Computed values

DFT-r2SCAN gives Ba₂GaTaO₆ [Fm3̄m, no. 225] a lowest optical phonon frequency at Γ (imaginary shown as negative) of 131.9 cm^-1, a one-third of the trace of the high-frequency dielectric tensor of 4.493, a directionally averaged long-wavelength refractive index of 2.120 and an optical birefringence (extraordinary minus ordinary) of 0.000. DFT-HSE06 gives In2AlP2As [Cm] (at 2 GPa) a lowest optical phonon frequency at Γ (imaginary shown as negative) of 46.21 cm^-1. DFT-PBEsol predicts that KTaAs2 [I-42d] has a lowest optical phonon frequency at Γ (imaginary shown as negative) of 15.11 cm^-1. DFT-r2SCAN predicts that Sc₃SbS₃ [Cm, no. 8] has a lowest optical phonon frequency at Γ (imaginary shown as negative) of 45.15 cm^-1.